[r²SCAN] AuSn₈Sb [C222, #21], ε_biax = +1.5% in the (001) plane: computed bandgap = 0.0 eV
[optB88-vdW] InGa₃Se₂S₂ [P3m1, #156]: directionally averaged hole effective mass (harmonic mean) = 0.274 m_0
[DFT-LDA] Cd₂SeTe [P3m1, #156]: cell volume per atom = 30 Å3/atom
[GGA-PBE] HfNb7C2N6 [Pmm2]: average DOS within approximately ±0.4 eV of the Fermi level = 0.442 states/eV per atom